Computed values

Within HSE, LiBeSbO3 (P-1) is found to have a theoretical minimum direct energy gap of 4.80 eV.
Within HSE, TlAlGeO4 (P31c) is found to have a theoretical minimum direct energy gap of 5.35 eV, a theoretical Eg^SOC of 5.10 eV, a density of 5.41 g cm⁻³ and a decomposition energy ΔEd (compound minus competing phases) of -8 meV atom⁻¹.
ZrSnSe2S (Pnma) was studied in HSE06+D3, where its theoretical minimum direct energy gap equals 1.19 eV, its density equals 5.39 g cm⁻³ and its decomposition energy ΔEd (compound minus competing phases) equals 43 meV atom⁻¹.
Within HSE, Rb3Y3Te2S4 (P-3m1) is found to have a theoretical minimum direct energy gap of 2.15 eV.
Within HSE, HfTa2O6F2 (Cm) is found to have a theoretical minimum direct energy gap of 5.38 eV.
NaSnN (sodium tin nitride) (P63mc) was studied in HSE, where its theoretical minimum direct energy gap equals 2.13 eV.
Within HSE, Cu4Mg5S7 (copper magnesium sulfide) (P-3m1) is found to have a theoretical minimum direct energy gap of 2.68 eV.
Within HSE, IrSeBr (P63mc) is found to have a theoretical minimum direct energy gap of 2.35 eV.
Within r²SCAN+rVV10, Ca2AsBr (R-3m) is found to have a theoretical minimum direct energy gap of 2.01 eV.
Within HSE, CoMnO2 (P21/c) is found to have a theoretical minimum direct energy gap of 2.10 eV, a density of 4.60 g cm⁻³ and a decomposition energy ΔEd (compound minus competing phases) of 30 meV atom⁻¹.
Zn2GaPN4 (I-4) was studied in r²SCANh, where its theoretical minimum direct energy gap equals 4.25 eV, its density equals 5.66 g cm⁻³ and its decomposition energy ΔEd (compound minus competing phases) equals 14 meV atom⁻¹.
sodium ferrite (P21/c) was studied in r²SCAN+U, where its theoretical minimum direct energy gap equals 3.58 eV.